formula  case  functional  remark  initial-state oxygen 1s core-electron binding energy minus its mean value in the film without defects [eV]  initial-state O 1s core-level shift (CLS) from the same atom's binding energy in the pristine structure [eV]
InGaZnO4 (amorphous, quench rate = 270 K/ps)  O atom (bonded to 2 In and 1 Ga; 3.96 Å from the defect) at interstitial H (charge -1; as H on metal; nearest metals In at 1.8 Å, Zn at 2.0 Å, Zn at 2.5 Å, Ga at 3.2 Å and Zn at 3.2 Å)  DFT-r2SCAN  not checked against measurements; a learned potential made the glass; usually not the lowest form at this charge; includes a lasting rearrangement of the glass; without the cell's charged background, about 0.2 eV higher per unit of positive charge; with the core hole its sign may differ  0.05  -0.05